DFT results

[DFT-r2SCAN] V4C2PS in P-6m2, B substituting for C, 1 in 8: density of states within about 0.4 eV of the Fermi level = 0.556 states/eV per atom
[TM] CsRbCd₂Sb₂ in P4mm: density of states within about 0.4 eV of the Fermi level = 0.117 states/eV per atom
[HSE12] L12 TaRh₃, Ti_{Rh} defect, 1-in-24 replacement: density of states within about 0.4 eV of the Fermi level = 0.313 states/eV per atom
[DFT-HSE06] Cd₄SnS₄Se in Cm (remark: doubtful: the average over energy may be far from the value at the Fermi level itself, and can even change the other way): density of states within about 0.4 eV of the Fermi level = 0.068 states/eV per atom
[OFR2] Hf₄AlC₂Se in P-6m2, S_{Se} defect, 1-in-4 replacement: density of states within about 0.4 eV of the Fermi level = 0.247 states/eV per atom
[MS-PBEl] Hf₅Ru₃ in P4/mmm, Ir_{Ru} defect (site 1 of 2), 1-in-12 replacement: density of states within about 0.4 eV of the Fermi level = 0.694 states/eV per atom
[DFT (LDA)] 2H-NbS₂ in P6₃/mmc, W_{Nb} defect, 1-in-8 replacement (remark: doubtful: the cells may differ in a second way, such as a distortion that only some of them made, so their differences needn't come from the stated change): density of states within about 0.4 eV of the Fermi level = 0.635 states/eV per atom
[HSE06+D3(BJ)] Ti2PS2 in R-3m, Hf substituting for Ti, 1 in 14: density of states within about 0.4 eV of the Fermi level = 0.321 states/eV per atom
[DFT-PBEsol] PtNi₂Cu₃Al₆ in Fmm2, Pb_{Al} defect (next to 6 Al, 2 Cu, 4 Ni and 2 Pt), 1-in-12 replacement: density of states within about 0.4 eV of the Fermi level = 0.262 states/eV per atom
[r2SCAN+rVV10] Y₂ScCu₃ in P4/mmm, neutral V_{Y} defect, 24-site supercell: density of states within about 0.4 eV of the Fermi level = 0.735 states/eV per atom
[HISS] gamma-Nb₄N₃: density of states within about 0.4 eV of the Fermi level = 0.262 states/eV per atom
[r2SCAN+rVV10] Ag₂Cu₃ in P4/nmm, Zn_{Ag} defect (13-fold site), 1-in-16 replacement: density of states within about 0.4 eV of the Fermi level = 0.282 states/eV per atom
[DFT-r2SCAN] ScTeS in Cmcm: density of states within about 0.4 eV of the Fermi level = 0.265 states/eV per atom
[DFT-PBEsol] Au5Al in P-62m, neutral H interstitial, 36-atom cell: density of states within about 0.4 eV of the Fermi level = 0.301 states/eV per atom
[DFT-HSE06] Th3P4-type La₃Te₄: density of states within about 0.4 eV of the Fermi level = 0.639 states/eV per atom
[DFT-r2SCAN] D022 NbAl₃ in I4/mmm, Sn_{Al} defect (site 2 of 2), 1-in-27 replacement: density of states within about 0.4 eV of the Fermi level = 0.150 states/eV per atom
[DFT-HSE06] Mg₃ZnIn₂ in P4/mmm, neutral Mg_{In} defect, 24-site supercell: density of states within about 0.4 eV of the Fermi level = 0.326 states/eV per atom
[DFT-PBEsol] U3Fe2Si7 in P2/m, Zr substituting for U (next to 2 Fe and 12 Si), 1 in 6: density of states within about 0.4 eV of the Fermi level = 1.248 states/eV per atom, spin polarisation near the Fermi level = 40.85 %, net spin moment of the cell = 5.45 μB, largest spin moment on one atom = 1.299 μB
[DFT-r2SCAN] Ir₂PtCuAl₈ in P422, Fe_{Cu} defect, 1-in-4 replacement (remark: doubtful: the cells may differ in a second way, such as a distortion that only some of them made, so their differences needn't come from the stated change): density of states within about 0.4 eV of the Fermi level = 0.330 states/eV per atom
[DFT-r2SCAN] ScFeAl in Amm2: density of states within about 0.4 eV of the Fermi level = 0.644 states/eV per atom, spin polarisation near the Fermi level = -30.66 %, largest spin moment on one atom = 2.539 μB
[DFT-r2SCAN] Ba2AgZn3In4 in C222, Ga substituting for In (site 2 of 3), 1 in 12: density of states within about 0.4 eV of the Fermi level = 0.496 states/eV per atom
[HISS] Hf₃TaSb₄ in R3: density of states within about 0.4 eV of the Fermi level = 0.274 states/eV per atom
[WC] PdZn₈ in I4/mmm, Ag_{Zn} defect (next to 2 Pd and 10 Zn), 1-in-24 replacement: density of states within about 0.4 eV of the Fermi level = 0.239 states/eV per atom
[v2-sregTM] YRh₂NiB in P2/m: density of states within about 0.4 eV of the Fermi level = 0.147 states/eV per atom
[DFT-HSE06] ScZn₂ in P6₃/mmc: density of states within about 0.4 eV of the Fermi level = 0.581 states/eV per atom
[DFT-HSE06] Co3NiSiGe in Pmn21: density of states within about 0.4 eV of the Fermi level = 0.239 states/eV per atom, spin polarisation near the Fermi level = -6.04 %, largest spin moment on one atom = 1.687 μB
[DFT-r2SCAN] MgLaRh₄ in F-43m, neutral Rh_{Mg} defect, 24-site supercell: density of states within about 0.4 eV of the Fermi level = 1.074 states/eV per atom
[DFT-HSE06] BaPdZnAl in R3m, neutral Pd_{Al} defect, 32-site supercell: density of states within about 0.4 eV of the Fermi level = 0.550 states/eV per atom
[DFT-r2SCAN] fct CoPt, Al_{Co} defect, 1-in-16 replacement: density of states within about 0.4 eV of the Fermi level = 0.752 states/eV per atom, spin polarisation near the Fermi level = -62.52 %, net spin moment of the cell = 36.8 μB, largest spin moment on one atom = 2.226 μB
[DFT-r2SCAN] MoCr₂ in Fd-3m, neutral V_{Mo} defect, 24-site supercell: density of states within about 0.4 eV of the Fermi level = 1.023 states/eV per atom
[DFT-PBEsol] RhPt₄Al₅ in P4/m: density of states within about 0.4 eV of the Fermi level = 0.370 states/eV per atom
[r2SCAN+D3(BJ)-ATM] L12 VPd₃, In_{V} defect, 1-in-8 replacement: density of states within about 0.4 eV of the Fermi level = 0.836 states/eV per atom, spin polarisation near the Fermi level = 52.98 %, largest spin moment on one atom = 1.757 μB